Simulation summary

TiSi₂(001) (Strukturbericht C54, clean surface), surface Ti atom (bonded to 6 Si, and to O of the adsorbate; 0.2 Å below the adsorbate-free surface's top heavy atom) beside reacted O2 (split into 2 × O (on Si and Ti)), at a coverage of 0.64/nm² | PBEsol ΔSCF on r2SCAN+rVV10 geometries (remark: its lab check passed, but had no case like this; the thin slab distorts; the surface is metastable, as it has a lower form; its calibration, in a metal, may not carry over; other products may be lower) | core-level Ti 2p3/2 binding energy (from the Fermi level, calibrated to one measured line): 453.57 eV
amorphous HfO2 between TiN(001) electrodes, Ti atom (bonded to 5 N at 2.07 to 2.16 Å and 1 O at 2.11 Å; in the electrode's outer plane) in a stack | PBEsol ΔSCF on r2SCAN geometries (remark: atoms' shifts narrowly missed their lab check; one small model of the interface; the stack has a lower, rebuilt form) | core-level Ti 2p3/2 binding energy (from the Fermi level, calibrated to one measured line): 455.87 eV | core-level Ti 2p binding-energy shift (relative to the mean line inside the electrode): 0.26 eV | initial-state part of the Ti 2p shift (relative to the mean line inside the electrode): 0.32 eV | final-state (screening) part of the Ti 2p shift (relative to the mean line inside the electrode): -0.06 eV
TiN(111) with a mixed O/OH termination (O:OH = 2:1) filling all sites of the next N layer, surface Ti atom (bonded to 3 O, and to 2 O of the adsorbate; 0.9 Å above the adsorbate-free surface's top heavy atom) beside reacted H2O2 (split into 2 × OH (on Ti)), at a coverage of 1.08/nm² | RPBE ΔSCF on r2SCAN+rVV10 geometries (remark: its lab check passed, but had no case like this; an idealized termination; its calibration, in a metal, may not carry over; other products may be lower) | core-level Ti 2p3/2 binding energy (from the Fermi level, calibrated to one measured line): 456.10 eV
clean rutile TiO₂(110) surface, surface Ti atom (bonded to 5 O, and to Cl of the adsorbate; 1.4 Å below the adsorbate-free surface's top heavy atom; one of 2 alike) beside the adsorbed product of the step MoO2Cl2 → MoO2Cl* + Cl*, at a coverage of 0.87/nm² | r2SCAN ΔSCF on r2SCAN+rVV10 geometries (remark: its lab check passed, but had no case like this; its calibration, in a metal, may not carry over; the product may have lower forms; less sure, as electrons probably drifted into a level that the hole pulls down; less sure for a transition metal in a compound) | core-level Ti 2p3/2 binding energy (from the vacuum level of the adsorbate-free surface, calibrated to one measured line): 463.84 eV